Calculated properties

According to r2SCAN+rVV10, the reaction SiHCl* → SiCl* + H* (decomposition of an adsorbed fragment; the group's H moves to a surface Si atom that is two bonds from its site) bridging the two atoms of one dimer (Si and Si) on otherwise clean Si0.5Ge0.5(001)-2×1 with its in-plane lattice constant fixed to that of Si (strain −2.0%) (surface cell area 2.36 nm²) (remark: one random arrangement of the alloy) has a length of the new H-Si bond in the product of 1.50 Å.